First-principles data

Se substituting for Bi (Se_Bi) (site 3 of 4) in triclinic MgBi4O8 (space group P1, no. 1) (1 out of 8) was studied in GGA-PBEsol, where its substitution energy equals 0.7 eV. Within MS1, tetragonal UNI (space group P4/nmm, no. 129) (remark: doubtful) is found to have a density of states within about 0.2 eV of the Fermi level of 0.969 states/eV per atom and a spin polarisation near the Fermi level of 100 %. Within HSE, Ir2Rh3NiPt (space group P-1) is found to have a volume of 13 Å³ per atom. A thin film exposing the (11-20) face of InAu2SbBi2 (approximately 9 Å thick, indexed in the ordered unit cell, with Ag on the outermost In sites) was studied in GGA-PBEsol, where its density of states within about 0.2 eV of the Fermi level equals 0.441 states/eV per atom. Within GGA-PBEsol, Sr substituting for Ca in Ca2Nb2O7 (space group Fd-3m) (1 in 8) is found to have a calculated widest gap near the Fermi level of 1.562 eV and a calculated gap between filled and empty levels of 1.562 eV. In the lab, undoped Ca2Nb2O7 (phase not stated) shows a band gap of 4.3 eV (powder). Within r²SCAN, the (010) surface of Rh6CuAl5 (space group Cmmm) (12.6 Å film) is found to have a work function of 4.8 eV. Within r²SCAN, a 2D slab of YSiTe3 is found to have a lattice constant a of 7.302 Å and a height between the outermost atoms of 3.853 Å. orthorhombic CsRbTe3 (space group Cmc2_1, no. 36) was studied in PET-OMAD-S (machine-learned potential), where its bulk modulus equals 16 GPa. Within HSE, hexagonal Ba6GaSb2 (space group P-62m, no. 189) (remark: doubtful: it includes the strain energy of another functional's geometry) is found to have a formation energy of -0.8 eV per atom. Y4Po3Te (space group Pm-3m) was studied in r²SCAN+SOC, where its density of states within about 0.4 eV of the Fermi level equals 0.608 states/eV per atom. monoclinic ordered SnSTe0.25Se0.75 (space group Pm, no. 6) was studied in r²SCAN+D3(BJ), where its density of states within about 0.4 eV of the Fermi level equals 0.073 states/eV per atom and its energy of mixing from SnSSe and SnSTe in the Pmc21 structure equals 8.781 meV/atom. Within HSE06+D3(BJ), a neutral S-on-Te antisite (S_Te) (site 2 of 3) in trigonal ordered NbWS2.5Te1.5 (space group P3m1, no. 156) (relative to the pure elements, supercell of 36 atoms) (remark: doubtful: it includes the strain energy of another functional's geometry) is found to have a formation energy of -1.2 eV. orthorhombic LaNi2GeN (space group Cmcm, no. 63) was studied in SG4, where its density of states within about 0.2 eV of the Fermi level equals 0.582 states/eV per atom. ScPdNiGa (space group F-43m) was studied in TASK, where its density of states within about 0.4 eV of the Fermi level equals 0.524 states/eV per atom. Within vdW-DF2, Ga substituting for Al in LaPtNiAl (space group R3m) (1 in 8) is found to have a density of states within about 0.4 eV of the Fermi level of 0.595 states/eV per atom. a tetragonal Rb2KTcO4(100) slab (space group I-4, no. 82) (15.8 Å slab) was studied in HSE, where its calculated smallest direct gap equals 1.730 eV.